We ran HSE06@PBE on InHgAsS3 (space group Cc) ((001) biaxial strain, ε∥ = +1.5%, ε⊥ = 0) and found that its calculated band gap is 1.60 eV.